Calculated properties

Calculations on a neutral H vacancy in KH (space group Fm-3m) (32-atom cell, H-rich) with GGA-PBEsol yield a formation energy of 1.1 eV.

Calculations on a neutral Bi monovacancy in trigonal SrBi2O6 (space group P-31m, no. 162) (27-atom cell, μ_i = μ_i(pure element)) with GGA-PBEsol yield a formation energy of 8.5 eV.